DFT results

At the ωB97M-V//ωB97X-D3(BJ) level, the gas-phase protolysis Pt(MeCp)(CH3)3 + PH3 → Pt(CH3)3(PH2) + MeCpH (MeCpH: 1-methylcyclopentadiene) (remark: this method missed its lab check on transition metals' reaction enthalpies; a species has a lower, rearranged form) shows a reaction enthalpy at 298 K of 124.5 kJ/mol, a Gibbs energy of reaction at 100 °C and 1 bar of 107.8 kJ/mol, a Gibbs energy of reaction at 200 °C and 1 bar of 102.7 kJ/mol, a Gibbs energy of reaction at 300 °C and 1 bar of 97.6 kJ/mol and a Gibbs energy of reaction at 400 °C and 1 bar of 92.4 kJ/mol.

According to PBEsol on HSE06 geometries, P on the Si site next to an O vacancy in zircon (ZrSiO4) (charge 0, spin 1/2, about Cs symmetry, nucleus: Zr with 7 O at 2.12 to 2.28 Å, 3.67 Å from the atom with the most spin) has a net spin on the atom (in its Voronoi cell) of 0.177 electrons.

According to RPBE, the F-decorated Σ13(510)/[001] STGB in bcc-W (1.3 solute atoms per nm²) (remark: the same calculation in r2SCAN missed its lab check) has a segregation energy from its most stable site in bulk W (negative if bound) (most stable site) of -3.36 eV.

According to LAK on r2SCAN geometries, an O atom (bonded to 4 Zn; 2.56 Å from the defect) at an O vacancy holding one H (charge +1; as H on metal; the missing O was bonded to 4 Zn; nearest metals Zn at 1.7 Å, Zn at 1.9 Å, Zn at 2.1 Å, Zn at 2.4 Å and Zn at 3.4 Å) in amorphous ternary oxide containing gallium and zinc in a mole ratio of 1 to 2 (remark: such values missed their lab check; a learned potential made the glass) has a quadrupole coupling C_Q of ¹⁷O of 1.98 MHz.